Simulation summary

Compound  System  Method  Remark  Result
sphalerite-type AlN with Sr and Ti occupying 16.7% and 16.7% of the cation sublattice, respectively  cell and ions relaxed to zero stress, single Al32Sr8Ti8N48 SQS cell  r2SCAN+rVV10  -  mean Bader charge on Al atoms 2.47 e; mean Bader charge on Ti atoms 2.00 e; mean Bader charge on Sr atoms 1.42 e; mean Bader charge on N atoms -2.22 e
polar orthorhombic (Pca21) HfO2 with Al on 3.12% of the cation sites and P on 3.12% of the cation sites  stress-free, one quasi-random Hf30AlPO64 cell  r2SCAN+rVV10  a more distorted form of the stress-free polar phase is lower  mean Bader charge on Al atoms 2.59 e; mean Bader charge on Hf atoms 2.73 e; mean Bader charge on P atoms 3.83 e; mean Bader charge on O atoms -1.38 e
zinc blende AlN with Li on 2.08% of the cation sites and Ti on 4.17% of the cation sites  stress-free, one quasi-random Al45Ti2LiN48 cell  r2SCAN+rVV10  -  mean Bader charge on Al atoms 2.49 e; mean Bader charge on Li atoms 0.87 e; mean Bader charge on Ti atoms 2.03 e; mean Bader charge on N atoms -2.44 e